Simulation summary

Q: What does rev-vdW-DF2 give for the band of the rock of CH3 bonded to N (the highest in wavenumber of 3 such; 3 modes per cell) at the reacting site after the step HfCp(NMe2)3 → Hf(C5H5)(NMe2)2* + NMe2* on bare Si(100), with buckled dimers (p(2×2)) (1.2 nm² cell) (remark: not checked against measurements; the product may have lower forms)?
A: The infrared band strength per cell for out-of-plane polarisation is 8.2 km/mol.

Task: estimate the r2SCAN+rVV10 result for the MoCl5/monoclinic HfO2(001) adsorption system, bare surface (coverage 0.95 per nm², intact) (remark: the surface is metastable, as it has a lower form).
Answer: energy cost of deforming the surface to its adsorbed geometry 2.33 eV, adsorbate contribution to the deformation energy 1.49 eV, interaction term of the adsorption energy, with adsorbate and surface in their deformed geometries -7.66 eV, nonlocal correlation contribution to the adsorption energy (dispersion) -0.79 eV, change in vibrational zero-point energy (ZPE) due to adsorption 0.04 eV and highest adsorbate harmonic frequency 406 cm⁻¹

Q: What does HSE06 give for Pd at the Ga position in CuAu-I ordered In0.5Ga0.5As (net spin 0 μB at charge +1 and 1 μB at charge 0)?
A: The (+/0) donor level above the valence band is 0.05 eV and the (+/0) donor level below the conduction band is 0.58 eV.

Q: What does r2SCAN-D4//ωB97X-D3(BJ) give for the reactant complex of the gas-phase abstraction Ir(Me-amd)(CO)2 + O → Ir(CH3NC(CH3)NCH2)(CO)2 + OH (triplet; Me-amd: N,N'-dimethylacetamidinate) (remark: not checked against measurements)?
A: The H_rel (298 K, separated reactants as zero) is -145.7 kJ/mol.

Q: What does binary-encounter-Bethe (BEB) theory on Hartree-Fock orbitals with an ωB97M-V threshold give for gaseous CoH2Cl (name: chlorodihydridocobalt) (remark: not checked against measurements; its ionization threshold is unsure; a ground state's spin is unsure; a species has a lower, rearranged form)?
A: The electron collisional ionisation rate coefficient in a Maxwellian plasma with kT_e = 2 eV is 1.5e-16 m³/s, the electron collisional ionisation rate coefficient in a Maxwellian plasma with kT_e = 3 eV is 1.4e-15 m³/s, the electron collisional ionisation rate coefficient in a Maxwellian plasma with kT_e = 5 eV is 9.9e-15 m³/s and the electron collisional ionisation rate coefficient in a Maxwellian plasma with kT_e = 10 eV is 5.2e-14 m³/s.

Q: What does HSE06-D3(BJ)//r2SCAN+rVV10 give for the reaction Ag* + Cl* + HCOOH(g) → Ag vacancy + Ag(HCOO)(g) + HCl(g) at a top Ag atom (originally bonded to 4 Cl) on AgCl(100) (1.81 nm² cell) (remark: r2SCAN+rVV10 missed its lab check on which materials etch; the whole slab distorted, so it may not be the real surface)?
A: The overall reaction energy, normalized per atom removed is 3.56 eV.

Q: What does HSE06 give for an N atom (bonded to 1 H at 1.05 Å, 1 N at 1.52 Å and 2 Si at 1.92 to 1.96 Å; 1.5 Å from the defect's centre; 2.2 Å into the amorphous Si3N4 from the interface at the metal face (0001) of Al0.25Ga0.75N) at an N dangling bond (backed by two Si and one Ga) (charge +1; 1.4 Å into the amorphous Si3N4 from the interface at the metal face (0001) of Al0.25Ga0.75N) in a stack of Al0.25Ga0.75N with Si3N4 films on its polar faces (remark: one small model of the interface)?
A: The IAO partial charge on N in the ground state is -0.54 e.

Task: estimate the DD-RSH-CAM + a hydrogenic model with r2SCAN's band mass result for Ta on Pb's site in rock-salt PbSe in Fm-3m (remark: spin-orbit coupling matters here, and is left out; less sure for a partly filled d or f shell; this method missed its lab check).
Answer: (3+/2+) triple donor level above the valence band 0.54 eV, (3+/2+) triple donor level below the conduction band 0.00 eV, (2+/+) double donor level above the valence band 0.54 eV, (2+/+) double donor level below the conduction band 0.00 eV, (+/0) donor level above the valence band 0.54 eV and (+/0) donor level below the conduction band 0.00 eV

Q: What does r2SCAN on r2SCAN+rVV10 geometries give for a Si atom (bonded to 2 H and 2 N) of intact adsorbed SiH2(NEt2)2 on dehydrated a-SiO2 surface carrying free OH groups (1.4 per nm²) alongside strained, exposed Si atoms (coverage 0.69 per nm²) (remark: one small patch, and a learned potential made the glass; the surface is metastable, as it has a lower form; at best metastable, as a reacted form is lower)?
A: The ground-state Bader charge of Si is 2.83 e, the Q_Bader of Si (final state, incl. core-hole charge) is 2.36 e and the extra electrons in the adsorbate's Bader volumes with the core hole relative to the ground state (overestimate of charge transfer) is 0.12.

Task: estimate the RPBE//r2SCAN+rVV10 result for the reaction CH3* + H* → CH4(g) (recombinative desorption) at neighbouring atoms of two dimers in one row (Ge-CH3 and Ge-H) on otherwise hydrogen-terminated Ge(001) 2x1 surface (2.56 nm² cell) (remark: r2SCAN+rVV10 missed its lab check on barriers).
Answer: energy barrier 2.29 eV and reverse reaction barrier relative to the adsorbed product state 1.63 eV

Task: estimate the transition-state theory on RPBE with r2SCAN+rVV10's prefactor result for a single Cu atom adsorbed at the B step edge (triangular microfacet) of Zn(0001) (remark: the same calculation in r2SCAN+rVV10 missed its lab check on barriers; only a scale, as the barrier is under 3 kT).
Answer: per-path rate constant for interlayer hopping down the step at 25 °C 5.9e+11 s⁻¹, per-path rate constant for interlayer hopping down the step at 100 °C 7.5e+11 s⁻¹, per-path rate constant for interlayer hopping down the step at 250 °C 1e+12 s⁻¹ and per-path rate constant for interlayer hopping down the step at 400 °C 1.2e+12 s⁻¹

Q: What does RPBE give for an individual Nb atom on the (100) surface of Pt (remark: the same calculation in r2SCAN+rVV10 missed its lab check on metal adatoms; the adatom is metastable, as it's lower once it enters or rearranges the surface)?
A: The adatom binding energy relative to the free atom (negative = bound) is -7.678 eV.